We ran PBEsol on a (10$\bar{1}$0)-oriented surface of Al$_6$SbP$_2$As$_3$ (P31m) (thickness t = 18.1 Å) and found that its surface energy γ is 0.79 J m-2.
We ran PBE on the (100) surface of D022 NbPd3 (I4/mmm) (7.8 Å film) (remark: doubtful: it includes the strain energy of another functional's geometry) and found that its surface energy γ is 2.02 J m-2.
We ran PBE on the (100) surface of Fe3Ni2 (C2/m) (17.4 Å film) and found that its surface energy γ is 2.09 J m-2.
As measured, ZrO2 (tetragonal, P42/nmc) has a mean surface energy of 0.9 J/m² (nanostructure, surface enthalpy, nanocrystalline samples, area from XRD crystallite size, oxide melt solution calorimetry). When a (100)-oriented surface of ZrO$_2$ (P4$_2$/nmc) (thickness t = 5.4 Å) is calculated with LDA (remark: doubtful: it includes the strain energy of another functional's geometry), the surface energy γ is 1.99 J m-2.